Computed values

Calculations on orthorhombic W₂MoSi₆ in C222, #21 (+3% biaxial strain in (001), no Poisson relaxation) with HSE yield a calculated band gap of 0.31 eV.
With GGA-PBEsol, we obtain for V2MoS6 in P42/mnm a density of 4.196 g/cm³, a mean distance to the nearest neighbour of 2.258 Å, a lattice constant a of 5.695 Å, a lattice constant c of 9.522 Å and a mean distance from the S site to its 3 nearest neighbours of 2.327 Å.
Calculations on monoclinic Fe₂Ge₂O₇ in C2/m, #12 with PBE+U yield a volume of 12.0 Å³/atom.
With rSCAN, we obtain for a nanosheet of InSbSeTe₂ (with the lattice vectors of BiSbSeTe₂) (remark: doubtful) an ionization potential of 5.07 eV.
With PBE+D3(BJ), we obtain for orthorhombic Cu₃CSe in Pmmm, #47 (+0.5% uniaxial deformation along [100]) a density of states within about 0.2 eV of the Fermi level of 0.748 states/eV per atom.
With optB88-vdW, we obtain for monoclinic TiMoAl₆ in C2/m, #12 a volume of 15.5 Å³/atom.
With GGA-PBE, we obtain for tetragonal Sc₃Fe₅C₂ in P4/mbm, #127 a calculated gap between filled and empty bands at the mesh's k-points, which can be wider than the band gap (0 if under 0.1 eV) of 0.00 eV.
With GGA-PBEsol, we obtain for rhombohedral KCu₃O₂ in R3̄m, #166 (P = 2.5 GPa) (remark: doubtful) a hole mass (harmonic mean over directions) of 3.156 m_e.
Calculations on monoclinic W₃Ag in P2/m, #10 (ε_biax = +1% in the (010) plane) with GGA-PBE yield a density of states within about 0.2 eV of the Fermi level of 0.716 states/eV per atom, an energy relative to the unstrained cell of 3.917 meV/atom and a mean in-plane stress, positive in tension of 3.749 GPa.
Calculations on trigonal HfZrNbN₃ in P3m1, #156 with PET-MAD-S 1.6 (machine-learned potential) yield an elastic constant C44 of 162.0 GPa.
With LAK, we obtain for orthorhombic WSb₂ in Fdd2, #43 (remark: doubtful: it includes the strain energy of another functional's geometry) a formation energy of 0.47 eV/atom.
With GGA-PBEsol, we obtain for hexagonal IrCo₇ in P6̄m2, #187 (ε_biax = +3% in the (0001) plane) a magnetic moment of 1.49 μB/atom.